Calculated properties

We ran rev-vdW-DF2//r²SCAN+rVV10 on NH2 adsorbate on an InP(100)-(2×2) slab ending in P dimers that each hold one H atom (coverage 0.72 per nm², reacted: NH3 (with H from the surface, unbound)) (remark: not checked against measurements; other products may be lower) and found that its adsorption energy with surface reaction, referenced to the gas-phase molecule (exothermic negative) is -2.10 eV.
When the second transition state in the aqueous oxidation of the Si-Si bond of SiF3-SiH3 (a cluster model of silicon) by ClO⁻ (3 further explicit waters, etchant at 1 mol/L, multistep oxidation; at this point: 2 Si-O bonds form, Si-Si breaks, O-Cl breaks and 2 H transfers) is calculated with ωB97M-V/SMD//B3LYP-D4, the Wiberg index of the scissile Si–Si bond to the leaving group is 0.78, the IAO charge on the central Si atom is 1.65 e, the q_IAO(leaving Si) is 0.22 e and the bond order (Wiberg) of the nascent Si–O bond is 0.31.
When an O atom (neighbours Zn at 1.93 Å (which has 4 O), Zn at 2.05 Å (4 O), Zn at 2.05 Å (4 O), Zn at 2.10 Å (5 O)) in In-Zn-O in the amorphous phase (In:Zn at. ratio 1:2) (sample from quench run 3, no defects, structurally rearranged to lower energy, line broadening of 1 eV, absolute energy scale set by the measured peak of ZnO) is calculated with r²SCAN with a full core hole (remark: such values missed their lab check; a learned potential made the glass), the O K-edge onset energy (σ = 0.25 Mb) is 531.69 eV, the O K-edge absorption centroid position in the 528–548 eV window is 538.69 eV, the 1st peak energy in O K-XANES (of 2 peaks) is 534.1 eV and the O K-edge NEXAFS peak energy (2nd peak out of 2) is 546.2 eV.
When an ordered monolayer of the carboxylic acid C13H10O2 (R-COOH → RCOO* + ½ H2, R = biphenyl-4-yl) on clean NiAl(110) (molecular coverage 3.46 nm⁻², 2 per periodic cell) is calculated with rev-vdW-DF2 (remark: this kind of calculation missed its lab check; such changes were mostly too negative), the WF shift vs. uncoated substrate is -1.76 eV.
When the band of the Al-O stretch of OH bonded to two Al and Ru (one mode per cell) at the reacting site after the step O-H* + RuCp2 → O-Ru(C5H5)* + CpH on hydroxylated α-Al2O3(0001), with 15.3 bridging OH per nm² (1.4 nm² cell) is calculated with r²SCAN+rVV10 (remark: not checked against measurements; the product may have lower forms; less sure, as it couples to atoms that were held), the IR intensity per cell with the field normal to the surface is 66 km/mol.
When a C atom (in C6H14NSi; bonded to 2 H and C, and to Si of the surface; C-C 1.54 Å, C-surface Si 1.89 Å) of reacted SiH3(NiPr2) (split into C6H14NSi (on N and Si), H (on Si) and 2 × H (on N)) on adsorbate-free β-Si3N4(0001) (at a coverage of 0.67/nm²) is calculated with r²SCAN ΔSCF on r²SCAN+rVV10 geometries (remark: not checked against measurements; the surface is metastable, as it has a lower form; other products may be lower), the C 1s core-level shift (CLS) from the line of C with bonds to 3 H and to C in gas-phase SiH3(NiPr2) is -1.01 eV, the ΔBE_initial-state(C 1s) vs. C bonded to 3 H and C in SiH3(NiPr2)(g) is 0.71 eV and the final-state contribution to the C 1s core-level shift relative to C bonded to 3 H and C in gas-phase SiH3(NiPr2) is -1.72 eV.
We ran LDA on anatase TiO2 co-doped with 1 Mg and 2 Sb on Ti sites per 16 formula units (lowest in energy of the arrangements tried, cell shape and volume relaxed, space group C2, parent anatase cell axes with a ≤ b) (remark: not checked against measurements) and found that its a-axis lattice constant is 3.769 Å, its b-axis length is 3.769 Å, its length of lattice vector c is 9.576 Å and its unit-cell volume per formula unit (V/Z) is 34.01 Å³.
When a bilayer of H-MoSeTe (Se-Mo-Te from the bottom) on H-MoSeTe (Te-Mo-Se from the bottom) in AbA BcB stacking (sites lettered from the bottom, anions in capitals) is calculated with optB86b-vdW (remark: not checked against measurements; sensitive to the choice of valence shells), the van der Waals gap (distance between facing atomic planes) is 3.077 Å.
When an H atom (neighbours Zn at 1.64 Å (which has 4 O), In at 2.22 Å (5 O), In at 2.25 Å (5 O); nearest O at 2.40 and 2.48 Å) at an O vacancy with one H 2.9 Å away (charge -1; as H on metal; the missing O was bonded to 2 In, 1 Ga and 1 Zn; the metals nearest to the vacant site are Ga at 1.4 Å, In at 2.0 Å, In at 2.2 Å, Zn at 2.4 Å and Ga at 3.2 Å) in amorphous In-Ga-Zn-O (In:Ga:Zn = 3:1:1) is calculated with LAK on r²SCAN geometries (remark: such values missed their lab check, which had only other elements; a learned potential made the glass; the structure isn't a minimum in HSE06; it may ionize in a larger cell; metals trap two of the electrons, and in HSE06 such forms are almost never as stable as charge +1), the ²H NMR quadrupolar coupling parameter C_Q is 0.055 MHz and the quadrupole asymmetry parameter η is 0.40.
We ran binary-encounter-Bethe (BEB) theory on Hartree-Fock orbitals with an ωB97M-V threshold on gaseous Mo(C2H4)(CO) (name: carbonyl(ethylene)molybdenum) (remark: not checked against measurements; a ground state's spin is unsure) and found that its ionization rate constant K_iz for Maxwellian electrons at T_e = 2 eV is 1.3e-15 m³/s.
We ran ωB97M-V/SMD//B3LYP-D4 on the second transition state in the aqueous cleavage of the Si-O bond of Si(OH)F2-OSi(OH)3 (a cluster model of SiO2) by H2F3⁻ (3 further explicit waters, etchant at 1 mol/L, associative path; at this point: H transfer) and found that its WBI of the Si–O bond to the leaving group is 0.68, its IAO charge on the central Si atom is 2.03 e and its q_IAO(leaving O) is -1.03 e.
When the adsorbed product of the step BH3 → BH2* + H* on pristine aluminum (111) substrate (at a coverage of 0.91/nm²) is calculated with r²SCAN on r²SCAN+rVV10 geometries (remark: the product may have lower forms), the work function after adsorption is 4.16 eV.
We ran r²SCAN+rVV10 on polar o-Hf0.5Zr0.5O2 with 6.25% of the cations replaced by Sr and 3.12% of the O sites left vacant as compensation ((111) film, ε_xx = ε_yy = +2%, single SQS cell (Hf15Zr15Sr2O62)) and found that its mean bond length at Zr sites is 2.143 Å.
We ran r²SCAN on rutile GeO2 (P42/mnm) with Ta on 4.17% of the Ge sites (1.5×10²¹ cm⁻³) (periodic array of neutral dopants, at the undoped r2SCAN lattice, no spin-orbit coupling) (remark: not checked against measurements; dopant states pin the Fermi level, so the carrier count is an estimate) and found that its band-center energy of the second-lowest Ta d level in the majority-spin conduction band, referenced to the VBM is 4.72 eV, its bottom of the second-lowest Ta d level in the conduction band in the majority-spin channel, referenced to the valence band maximum is 4.34 eV, its upper edge of the second-lowest majority-spin Ta d resonance in the conduction band relative to the VBM is 5.04 eV, its filling of the second-lowest majority-spin Ta d level in the conduction band is 0.0 % and its share on Ta of the second-lowest majority-spin Ta d level in the conduction band is 60 %.
We ran optB88-vdW//rev-vdW-DF2 on Ru(acac)2(CO)2 adsorbed on Al-terminated RuAl(100) (acac: acetylacetonate) (remark: the same calculation in rev-vdW-DF2 missed its lab check) and found that its adsorption energy, with more negative values meaning stronger binding is -4.86 eV.
When a Cl_i center in PtSi (platinum silicide) [Pnma] (one host Pt atom pushed out of its lattice position) is calculated with LAK + defect scattering theory (remark: not checked against measurements; the crystal distorts easily, so it may depend on the cell; less reliable, as a host atom has left its site; may depend on the cell's size), the average residual resistivity per at.% over crystal directions, dilute limit is 67.7 μΩ cm per at.%.